Simulation summary

1. Ag2 Si1 Te4 Zn1 (I-4, #82): PET-OMat-S+D3(BJ) (machine-learned potential) bulk modulus 48 GPa
2. LaMnPtGe2 (lanthanum manganese platinum germanide) (I-4m2, #119), (001)-plane biaxial strain: -1%: PBEsol density of states within about 0.4 eV of the Fermi level 0.673 states/eV per atom, largest spin moment on one atom 3.240 μB, energy relative to the unstrained cell 2.068 meV/atom, mean in-plane stress, positive in tension -1.667 GPa